* trirutile-type Bi₂MgO₆, +1% uniaxial strain along [001]: DFT-PBEsol lowest optical phonon frequency at Γ (imaginary shown as negative) 65.53 1/cm
* In₃PtBa [I4mm, No. 107]: DFT-HSE06 lowest optical phonon frequency at Γ (imaginary shown as negative) 50.79 1/cm